Computed values

According to DFT-PBEsol, Mg₂In₃ in R-3m has a lowest optical phonon at the zone centre (negative if imaginary) of 40.54 cm⁻¹.
According to SevenNet-l3i5 (machine-learned potential), La₄CoBi₂ in Cmmm (remark: doubtful: it relaxed to a cell whose proportions differ from the given one's by over 8%) has a lowest optical phonon at the zone centre (negative if imaginary) of 40.75 cm⁻¹.
According to DFT-r2SCAN, MnGe₄Se₅ in I4 (remark: not the ground state) has a lowest optical phonon at the zone centre (negative if imaginary) of 15.55 cm⁻¹.
According to PET-OMat-S (machine-learned potential), Ag7Ga2 in P-3m1 has a lowest optical phonon at the zone centre (negative if imaginary) of 29.94 cm⁻¹.
At the PET-OMAD-S (machine-learned potential) level, ZrNbGa in I4/mmm shows a lowest optical phonon at the zone centre (negative if imaginary) of 94.74 cm⁻¹.
At the DFT-HSE06 level, AuPd2AgSn2 in P3m1 shows a lowest optical phonon at the zone centre (negative if imaginary) of 47.10 cm⁻¹.
At the WC level, FeAg₃ in Pm-3m (remark: not the ground state) shows a lowest optical phonon at the zone centre (negative if imaginary) of 116.5 cm⁻¹.
According to DFT (LDA), Zn₂InAs₂ in I4/mmm has a lowest optical phonon at the zone centre (negative if imaginary) of 29.47 cm⁻¹.
According to DFT-PBEsol, TaRu₆Al₅ in Cmmm has a lowest optical phonon at the zone centre (negative if imaginary) of 119.6 cm⁻¹.
According to PET-OMat-S (machine-learned potential), TiV2TaC4 in P2/m has a lowest optical phonon at the zone centre (negative if imaginary) of 127.7 cm⁻¹.
At the MACE-MPA-0 (machine-learned potential) level, PbCaSn2O6 in P4/mmm shows a lowest optical phonon at the zone centre (negative if imaginary) of -195.7 cm⁻¹.
At the DFT-PBEsol level, Pb₂Pt₂SSe₃ in P4mm shows a lowest optical phonon at the zone centre (negative if imaginary) of 21.90 cm⁻¹.
At the HISS level, In₂PbC in P6₃/mmc shows a lowest optical phonon at the zone centre (negative if imaginary) of 17.85 cm⁻¹.
According to Stillinger-Weber (force field), HgZnS2 in R3m has a lowest optical phonon at the zone centre (negative if imaginary) of 74.82 cm⁻¹.
At the MACE-MPA-0 (machine-learned potential) level, Re₆IrCo in P4/mmm shows a lowest optical phonon at the zone centre (negative if imaginary) of 85.28 cm⁻¹.
According to PET-OMat-S (machine-learned potential), Ga₂Al₅As₄Sb₃ in R3m has a lowest optical phonon at the zone centre (negative if imaginary) of 30.97 cm⁻¹.